Computed values

crystal, symmetry, case, method, result, measured
MoP, P-6m2, -, LAK, density of states within about 0.2 eV of the Fermi level 0.370 states/eV per atom; mean Fermi velocity 6.338 10⁵ m/s, -
trigonal AlBN2, P3m1, at 4 gigapascals, DFT (LDA), volume 7.9 Å³/atom, -
orthorhombic Mn2NiGaAl4, Pmmm, -, PET-OMat-S (machine-learned potential), lowest optical phonon at the zone centre (negative if imaginary) 85.63 cm⁻¹, -
β-quartz silicon(IV) oxide, -, (10-10)-plane biaxial strain: -2.4%, HSE06@PBE, calculated band gap 7.40 eV, "unstrained SiO2 (amorphous, fused silica): band gap = 9.0 eV (298 K)"